crystal	symmetry	method	result
Ag<sub>5</sub>F<sub>2</sub>	C2/m	r2SCAN meta-GGA	unscreened Drude ħω_p 4.53 eV; smallest principal value of unscreened ħω_p 2.38 eV; interband absorption onset energy 1.73 eV; α<sub>s</sub> (opaque sample) 48 %; visible transmittance T<sub>vis</sub> at a film thickness of 10 nm 50 %; spectral width of the hyperbolic regime 1.04 eV
RhYH<sub>3</sub>	Cmcm	r2SCAN meta-GGA	unscreened Drude ħω_p 4.01 eV; smallest principal value of unscreened ħω_p 0.62 eV; lowest bulk plasmon energy 10.79 eV; α<sub>s</sub> (opaque sample) 49 %; visible transmittance T<sub>vis</sub> at a film thickness of 10 nm 36 %; spectral width of the hyperbolic regime 1.76 eV
TaTiSe<sub>4</sub>	P2/m	r²SCAN+rVV10	unscreened Drude ħω_p 3.46 eV; smallest principal value of unscreened ħω_p 1.16 eV; lowest bulk plasmon energy 20.43 eV; α<sub>s</sub> (opaque sample) 59 %; visible transmittance T<sub>vis</sub> at a film thickness of 10 nm 59 %; spectral width of the hyperbolic regime 0.23 eV
BiSn<sub>2</sub>In	Pmmn	r²SCAN+rVV10	unscreened Drude ħω_p 7.40 eV; smallest principal value of unscreened ħω_p 7.01 eV; lowest bulk plasmon energy 13.36 eV; plasmonic quality factor −ε<sub>1</sub>/ε<sub>2</sub> at 633 nm 1.2; α<sub>s</sub> (opaque sample) 17 %; visible transmittance T<sub>vis</sub> at a film thickness of 10 nm 11 %
Ti<sub>2</sub>SiP<sub>3</sub>	P-4m2	r2SCAN meta-GGA	unscreened Drude ħω_p 3.78 eV; smallest principal value of unscreened ħω_p 1.59 eV; lowest bulk plasmon energy 20.22 eV; α<sub>s</sub> (opaque sample) 49 %; visible transmittance T<sub>vis</sub> at a film thickness of 10 nm 16 %; spectral width of the hyperbolic regime 0.00 eV
BaPdPtZn	R3m	r2SCAN meta-GGA	unscreened Drude ħω_p 4.63 eV; smallest principal value of unscreened ħω_p 2.94 eV; lowest bulk plasmon energy 6.34 eV; plasmonic quality factor −ε<sub>1</sub>/ε<sub>2</sub> at 633 nm 0.17; α<sub>s</sub> (opaque sample) 46 %; visible transmittance T<sub>vis</sub> at a film thickness of 10 nm 43 %
CoV<sub>3</sub>	Pm-3n	r2SCAN meta-GGA	unscreened Drude ħω_p 3.51 eV; lowest bulk plasmon energy 11.18 eV; plasmonic quality factor −ε<sub>1</sub>/ε<sub>2</sub> at 633 nm 0.27; α<sub>s</sub> (opaque sample) 31 %; visible transmittance T<sub>vis</sub> at a film thickness of 10 nm 10 %; ⟨ε<sub>2</sub>^inter⟩ (800–2500 nm) 71
Zn<sub>8</sub>Cu<sub>6</sub>Si	R-3	r2SCAN meta-GGA	unscreened Drude ħω_p 5.96 eV; smallest principal value of unscreened ħω_p 5.09 eV; lowest bulk plasmon energy 13.70 eV; plasmonic quality factor −ε<sub>1</sub>/ε<sub>2</sub> at 633 nm 0.80; α<sub>s</sub> (opaque sample) 28 %; visible transmittance T<sub>vis</sub> at a film thickness of 10 nm 27 %
InAg<sub>2</sub>Ce	Fm-3m	r2SCAN meta-GGA	unscreened Drude ħω_p 3.67 eV; lowest bulk plasmon energy 11.50 eV; plasmonic quality factor −ε<sub>1</sub>/ε<sub>2</sub> at 633 nm 0.46; α<sub>s</sub> (opaque sample) 44 %; visible transmittance T<sub>vis</sub> at a film thickness of 10 nm 38 %; ⟨ε<sub>2</sub>^inter⟩ (800–2500 nm) 34
Nb4MoMn5	P4/mmm	r2SCAN meta-GGA	unscreened Drude ħω_p 4.13 eV; smallest principal value of unscreened ħω_p 3.08 eV; lowest bulk plasmon energy 11.09 eV; α<sub>s</sub> (opaque sample) 39 %; visible transmittance T<sub>vis</sub> at a film thickness of 10 nm 12 %; spectral width of the hyperbolic regime 0.00 eV
AgPd<sub>6</sub>Sc<sub>5</sub>	Immm	r2SCAN meta-GGA	unscreened Drude ħω_p 4.72 eV; smallest principal value of unscreened ħω_p 4.51 eV; lowest bulk plasmon energy 10.20 eV; plasmonic quality factor −ε<sub>1</sub>/ε<sub>2</sub> at 633 nm 0.64; α<sub>s</sub> (opaque sample) 38 %; visible transmittance T<sub>vis</sub> at a film thickness of 10 nm 51 %
TaMnMg<sub>2</sub>N<sub>4</sub>	P2/m	r2SCAN meta-GGA	unscreened Drude ħω_p 2.25 eV; smallest principal value of unscreened ħω_p 1.71 eV; lowest bulk plasmon energy 21.87 eV; α<sub>s</sub> (opaque sample) 72 %; visible transmittance T<sub>vis</sub> at a film thickness of 10 nm 59 %; spectral width of the hyperbolic regime 0.15 eV
Ni<sub>12</sub>SiB<sub>5</sub>	Immm	r2SCAN meta-GGA	unscreened Drude ħω_p 2.83 eV; smallest principal value of unscreened ħω_p 2.64 eV; lowest bulk plasmon energy 21.60 eV; plasmonic quality factor −ε<sub>1</sub>/ε<sub>2</sub> at 633 nm 0.32; α<sub>s</sub> (opaque sample) 36 %; visible transmittance T<sub>vis</sub> at a film thickness of 10 nm 24 %
Er2Al3Ge4	Cmce	r2SCAN meta-GGA	unscreened Drude ħω_p 3.75 eV; smallest principal value of unscreened ħω_p 1.90 eV; lowest bulk plasmon energy 16.18 eV; α<sub>s</sub> (opaque sample) 36 %; visible transmittance T<sub>vis</sub> at a film thickness of 10 nm 12 %; spectral width of the hyperbolic regime 0.00 eV
AuPt<sub>2</sub>Pd	R-3m	r2SCAN meta-GGA	unscreened Drude ħω_p 6.56 eV; smallest principal value of unscreened ħω_p 5.48 eV; plasmonic quality factor −ε<sub>1</sub>/ε<sub>2</sub> at 633 nm 0.85; α<sub>s</sub> (opaque sample) 25 %; visible transmittance T<sub>vis</sub> at a film thickness of 10 nm 22 %; spectral width of the hyperbolic regime 0.00 eV
CoSrSi<sub>2</sub>	Cmcm	r2SCAN meta-GGA	unscreened Drude ħω_p 3.76 eV; smallest principal value of unscreened ħω_p 2.84 eV; lowest bulk plasmon energy 14.78 eV; plasmonic quality factor −ε<sub>1</sub>/ε<sub>2</sub> at 633 nm 0.04; α<sub>s</sub> (opaque sample) 50 %; visible transmittance T<sub>vis</sub> at a film thickness of 10 nm 44 %
Sc2PtSi	P21/m	r2SCAN meta-GGA	unscreened Drude ħω_p 2.16 eV; smallest principal value of unscreened ħω_p 0.85 eV; lowest bulk plasmon energy 14.35 eV; plasmonic quality factor −ε<sub>1</sub>/ε<sub>2</sub> at 633 nm 0.04; α<sub>s</sub> (opaque sample) 44 %; visible transmittance T<sub>vis</sub> at a film thickness of 10 nm 27 %
Hf4Ge2CN	P-3m1	r2SCAN meta-GGA	unscreened Drude ħω_p 5.46 eV; smallest principal value of unscreened ħω_p 4.01 eV; lowest bulk plasmon energy 19.53 eV; plasmonic quality factor −ε<sub>1</sub>/ε<sub>2</sub> at 633 nm 0.05; α<sub>s</sub> (opaque sample) 41 %; visible transmittance T<sub>vis</sub> at a film thickness of 10 nm 27 %
Ni<sub>9</sub>Mg<sub>3</sub>GeC<sub>2</sub>	P-3m1	r2SCAN meta-GGA	unscreened Drude ħω_p 2.74 eV; smallest principal value of unscreened ħω_p 2.60 eV; lowest bulk plasmon energy 16.43 eV; plasmonic quality factor −ε<sub>1</sub>/ε<sub>2</sub> at 633 nm 0.48; α<sub>s</sub> (opaque sample) 40 %; visible transmittance T<sub>vis</sub> at a film thickness of 10 nm 35 %
PtNi<sub>5</sub>Ti<sub>2</sub>	Pbam	r2SCAN meta-GGA	unscreened Drude ħω_p 2.36 eV; lowest bulk plasmon energy 12.01 eV; α<sub>s</sub> (opaque sample) 36 %; visible transmittance T<sub>vis</sub> at a film thickness of 10 nm 8 %; spectral width of the hyperbolic regime 0.00 eV; ⟨ε<sub>2</sub>^inter⟩ (800–2500 nm) 29
Pd<sub>5</sub>Fe	P-62m	r2SCAN meta-GGA	unscreened Drude ħω_p 4.99 eV; smallest principal value of unscreened ħω_p 4.81 eV; lowest bulk plasmon energy 8.00 eV; plasmonic quality factor −ε<sub>1</sub>/ε<sub>2</sub> at 633 nm 0.46; α<sub>s</sub> (opaque sample) 31 %; visible transmittance T<sub>vis</sub> at a film thickness of 10 nm 19 %
CaLa4Bi5	Immm	r²SCAN+rVV10	unscreened Drude ħω_p 2.21 eV; smallest principal value of unscreened ħω_p 1.87 eV; lowest bulk plasmon energy 12.24 eV; α<sub>s</sub> (opaque sample) 63 %; visible transmittance T<sub>vis</sub> at a film thickness of 10 nm 46 %; spectral width of the hyperbolic regime 0.00 eV
Nb4Ru5In	P4/mmm	r2SCAN meta-GGA	unscreened Drude ħω_p 3.74 eV; smallest principal value of unscreened ħω_p 1.36 eV; lowest bulk plasmon energy 11.34 eV; α<sub>s</sub> (opaque sample) 42 %; visible transmittance T<sub>vis</sub> at a film thickness of 10 nm 13 %; spectral width of the hyperbolic regime 0.00 eV
NdCo2As2	I4/mmm	r2SCAN meta-GGA	unscreened Drude ħω_p 4.15 eV; smallest principal value of unscreened ħω_p 3.74 eV; lowest bulk plasmon energy 17.65 eV; α<sub>s</sub> (opaque sample) 48 %; visible transmittance T<sub>vis</sub> at a film thickness of 10 nm 32 %; spectral width of the hyperbolic regime 0.00 eV